Computed values

nickel(II) niobate in C2/m; DFT (PBEsol); average nearest-neighbor distance at the 4-coordinate Nb site 1.891 Å